Crystal  Symmetry  Functional  Number of 4d electrons per palladium atom in filled states  DOS-weighted average of E − EF over occupied Pd 4d states [eV]  Number of 5s electrons per indium atom in filled states  DOS-weighted average of E − EF over occupied In 5s states [eV]  Number of 5p electrons per indium atom in filled states  DOS-weighted average of E − EF over occupied In 5p states [eV]
tetragonal palladium indium phosphide (Pd5InP)  P4/mmm, No. 123  DFT (r2SCAN)  9.2  -3.22  1.2  -6.16  2.0  -3.82